Computed values

bare Ru(0001) versus amorphous TiO2 with 4.1 OH per nm², initial uptake of tetrakis(dimethylamido)titanium after the inhibitor (dimethylamino)trimethylsilane (100 Pa; a layer with a one-molecule gap in each cell wherever it stays), precursor at 10 Pa by transition-state theory on optB88-vdW//r2SCAN+rVV10 (no better than guessing on published processes) (remark: r2SCAN+rVV10 missed its lab check on sticking probabilities; first steps on ideal surfaces, not a film's selectivity; one patch of a glass that a learned potential made; this approach missed its lab check on selectivity; uptake on Ru(0001) may be too high; uptake on TiO2 may be too high) -> log10(R_Ru(0001)/R_TiO2) for uptake at 150 °C 0.0, log10(R_Ru(0001)/R_TiO2) for uptake at 250 °C 0.0, log10(R_Ru(0001)/R_TiO2) for uptake at 350 °C 0.2